Mo on Si's site near the interface of amorphous SiO2 on monolayer MoS2, 6.9 Å into the amorphous SiO2 from interface 2, at a site bonded to 4 O; HSE06+D3(BJ) (remark: one site in one model); M_tot (spin) for charge state +1: 1 μ_B; nearest-neighbour distance of the Mo atom (Mo–O), q = +1: 1.797 angstrom; partial charge of the molybdenum atom from intrinsic atomic orbitals, charge state +1: 1.82 e; maximum Hirshfeld spin moment on a single atom (Mo), charge state +1: 0.77 μ_B
an O vacancy near the interface of Si4O5N2 on Si(001), 1.9 Å into the amorphous Si4O5N2 from interface 1, total charge 0, reaction: Si-Si + HF → Si-F + H-Si; HISS (remark: one path at one site in one model; not checked against measurements); initial-state energy, E_IS, with the lone neutral site and HF in the gas phase as the energy zero: 0.48 eV; energy at the top of the minimum-energy path relative to the unreacted neutral site and isolated HF: 1.28 eV; energy of the final state with respect to the neutral site plus free HF: -1.17 eV
rutile germania, vacancy-vacancy pair (VO–VO), q = +1, S = 1/2, ~C_2h; hybrid DFT (HSE06); integrated spin density summed over all Ge sites: 0.60 electrons; integrated spin density summed over all O sites: 0.40 electrons
amorphous-phase Ga₂O₃, O atom (bonded to 3 Ga; to 4 Ga without the defect; 1.97 Å from the defect) at an O vacancy (charge 0; the missing O was bonded to 3 Ga; nearest metals Ga at 2.1 Å, Ga at 2.1 Å, Ga at 2.3 Å, Ga at 3.0 Å and Ga at 3.2 Å); DFT (r2SCAN) (remark: not checked against measurements; a learned potential made the glass; with the core hole its sign may differ); initial-state oxygen 1s core-electron binding energy minus its mean value in the film without defects: 0.35 eV; initial-state oxygen 1s core-electron binding energy minus that of the same atom without the defect: 0.57 eV
free-standing TiO₂(110) (α-PbO₂-type parent phase, Pbcn, No. 60, thickness of 4 cation layers), indexed with a = 4.5 Å, b = 5.5 Å, c = 4.9 Å, coverage of 2 H₂O per 35 Å² on each surface; one-shot HSE06 on r2SCAN+rVV10 orbitals and geometries (remark: not checked against measurements; sensitive to the arrangement of H; one-shot gaps come out too wide in this compound; the k-mesh can miss a band edge); electron affinity from the bulk CBM, averaged over both surfaces: 3.90 eV
monoclinic HfO2 (P21/c), C on O's site next to Lu on Hf's site, in its lowest form at each charge; DD-r2SCAN (remark: the supercell may bias an open shell's anisotropy; not checked against measurements); lowest principal value of the defect elastic dipole, q = +2, Fermi energy at the valence-band maximum (expansion positive): -4.0 eV; middle principal elastic dipole moment at charge +2, Fermi level at VBM (sign convention: positive expands the crystal): 7.6 eV; highest principal component of the elastic dipole tensor, P_max (charge state +2, Fermi level at the valence band maximum, positive for expansion of the host): 9.9 eV
Cl on O's site in amorphous In-Ga-Zn oxide (In:Ga:Zn = 5:1:3), mean over sites; HISS (remark: a learned potential made the glass; not checked against measurements; the sites that gave a value needn't be typical); O vacancy filling energy relative to ½Cl₂ (q = 0 empty, q = +1 filled, E_F at the CBM, negative if exothermic): -1.52 eV; O vacancy filling energy relative to ½Cl₂ (q = +2 empty, q = +1 filled, E_F at the CBM, negative if exothermic): -1.79 eV
wurtzite gallium nitride, Ca-P pair (CaGa–PN), N↑ − N↓ equivalent to 0 μB at q = +3 and 1 μB at q = +2, higher-lying local minimum at q = +3; DD-r2SCAN (remark: it has rearranged away from the named sites; one charge is never the lowest (negative U); the same atoms are lower as another defect); mass-weighted atomic displacement between the relaxed +3 and +2 charge states: 2.04 amu^½ Å; largest shift in atomic position between the relaxed +3 and +2 charge states: 0.12 angstrom